formula & symmetry & case & expt. & method & remark & result \\
\hline
NaRbZnS$_2$ & P3m1, No. 156 & - & - & PBEsol & - & formation enthalpy -0.85 eV atom⁻¹ \\
Al5N2P2As & R3m & -1% uniaxial strain along [1-100] & - & r2SCAN & - & softest optical mode frequency at q = 0 (negative if unstable) 60.77 cm⁻¹ \\
Ba2SrSnSe3S & Pm & - & - & r2SCAN & - & average ε$_∞$ 6.156; long-wavelength index of refraction (isotropic average) 2.481 \\
WSnS2Se2 & P-3m1 & - & - & vdW-DF3-opt1 & - & cell volume per atom 21.4 Å³/atom \\
Rb2PdH4 & P42/mnm & - & - & r2SCAN & - & formation enthalpy -0.35 eV atom⁻¹ \\
KPt2As2 & I4/mmm & - & - & LDA & - & density of states N(E) averaged over approximately E$_F$ ± 0.2 eV 0.474 states/eV per atom \\
BeCdSn$_2$P$_4$ & I$\bar{4}$, No. 82 & - & - & LDA & - & calculated direct band gap 0.797 eV \\
Pd3CuZn2 & P4/mmm & - & - & HSE06 & - & softest optical mode frequency at q = 0 (negative if unstable) 96.78 cm⁻¹ \\
MgGePAs & I212121 & - & - & PBEsol & - & cell volume per atom 23.2 Å³/atom \\
Ga$_7$As$_4$Sb$_3$ & R3m, No. 160 & at a pressure of 8 GPa & - & HSE06 & - & calculated energy gap 0.62 eV \\
In2Al2P3As & P-4m2 & - & - & SevenNet-l3i5 (machine-learned potential) & - & formation enthalpy -0.41 eV atom⁻¹ \\
Co$_2$NiAl$_3$ & C2/m, No. 12 & biaxial ε$_∥$ = -4.5%, (001) plane & - & PBEsol & - & cell volume per atom 11.3 Å³/atom \\
Ba3Ca & Fm-3m & - & - & HSE06 & - & cell volume per atom 60.5 Å³/atom \\
TaNbC$_2$ & R3m, No. 160 & - & - & PBEsol & doubtful & ρ$_{ab}$ (phonon-limited, 300 K) 27.25 uOhm cm; phonon-limited electrical resistivity ρ$_c$ at 300 K 74.75 uOhm cm; λ$_{ep}$ 0.094; electronic MFP λ$_e$ (T = 300 K) 24.00 nm \\
BaPt$_3$ & R$\bar{3}$m, No. 166 & -4.5% strain applied along the [11$\bar{2}$0] axis & - & PBEsol & - & softest optical mode frequency at q = 0 (negative if unstable) 33.96 cm⁻¹ \\
SrCa2In3Bi6 & C2/m & - & - & vdW-DF-cx & - & density of states N(E) averaged over approximately E$_F$ ± 0.4 eV 0.447 states/eV per atom; excess enthalpy over a mechanical mixture of P4/mmm SrInBi$_2$ and P4/mmm CaInBi$_2$ 0.822 meV/atom \\
CaIn$_2$S$_3$O & Cm, No. 8 & - & - & PBEsol & - & electron effective mass m* 0.25 m0 \\
MoAgPt & I4mm, No. 107 & lattice parameters set to MoRhPt values & - & rSCAN & - & density of states N(E) averaged over approximately E$_F$ ± 0.2 eV 0.504 states/eV per atom; mean Fermi velocity ⟨v$_F$⟩ 5.728 10⁵ m/s \\
YCo2P2 & I4/mmm & -2.4% biaxial strain in the (100) plane & - & PBEsol & - & softest optical mode frequency at q = 0 (negative if unstable) 184.3 cm⁻¹ \\
NiFe3 & Pmmm & - & - & r2SCAN & - & theoretical density 8.002 g cm⁻³; mean nearest-neighbour (NN) spacing 2.436 Å; unit cell dimension a 2.491 Å; b lattice parameter 3.859 Å; c lattice constant 4.883 Å; average Fe-site bond length (12 nearest neighbors) 2.557 Å \\
Sr$_2$AuO$_2$I & R$\bar{3}$m, No. 166 & - & - & PBEsol+D3(BJ) & - & calculated energy gap 2.45 eV \\
Al$_2$Sn$_2$Se$_3$S & Fmm2, No. 42 & -4.5% strain applied along the [010] axis & - & r2SCAN & - & density of states N(E) averaged over approximately E$_F$ ± 0.2 eV 0.226 states/eV per atom; E$_{strain}$ 5.632 meV/atom; uniaxial stress (tension positive) -1.789 GPa \\
Pt$_4$Ag & I4/m, No. 87 & - & - & HSE06 & - & cell volume per atom 15.6 Å³/atom \\
rhombohedral Al4C3 & R-3m & -1.5% biaxial strain in the (11-20) plane & unstrained Al4C3 (R-3m): band gap 3.0 eV (approximate value) & HSE06 & - & calculated energy gap 1.94 eV \\
bismuth selenochloride (BiSeCl) & P6$_3$mc, No. 186 & - & - & r2SCAN+D3(BJ) & - & cell volume per atom 29.8 Å³/atom \\
Ca$_2$AgZn & P4/mmm, No. 123 & - & - & PET-OMat-S (machine-learned potential) & - & C$_{44}$ 22.48 GPa; isotropic Poisson ratio (VRH) 0.266; longitudinal wave velocity of the polycrystalline aggregate 3.731 km/s; transverse elastic wave velocity in the polycrystal 2.108 km/s; Θ$_D$ (elastic) 237.2 K \\
CaPd$_2$Sn & P4/mmm, No. 123 & - & - & HSE06 & - & formation enthalpy -0.79 eV atom⁻¹ \\
PrRhSi & P4/nmm & - & - & PBEsol & - & formation enthalpy -0.94 eV atom⁻¹ \\
TlPS$_2$Se$_2$ & C2, No. 5 & - & - & PBEsol & without LO-TO splitting & highest phonon wavenumber at q = 0 (without LO–TO splitting) 540 cm⁻¹ \\
ZnPbF$_6$ & R$\bar{3}$, No. 148 & +3% uniaxial deformation along [1$\bar{1}$00], cell otherwise fixed & - & PBEsol & without LO-TO splitting & highest phonon wavenumber at q = 0 (without LO–TO splitting) 521 cm⁻¹ \\
Hf$_4$Au$_4$InGa$_3$ & P$\bar{4}$3m, No. 215 & at a pressure of 2 GPa & - & r2SCAN & without LO-TO splitting & highest phonon wavenumber at q = 0 (without LO–TO splitting) 198 cm⁻¹ \\
BeMg$_3$SeTe$_3$ & Cm, No. 8 & - & - & r2SCAN & - & cell volume per atom 28.9 Å³/atom \\